Computed values

We ran RPA@r2SCAN on CaPd2P4 (I4/mmm) and found that its formation energy is -0.52 eV/atom.
We ran r2SCAN+SOC on Sn3Si2C3 (Fmm2) and found that its formation energy is 0.62 eV/atom.
When Sr₄BrCl₃I₄ (P1, no. 1) is calculated with rVV10, the formation energy is -2.32 eV/atom.
When ScPdZnSn (F-43m, no. 216) is calculated with LDA (remark: doubtful: it includes the strain energy of another functional's geometry), the formation energy is -0.59 eV/atom.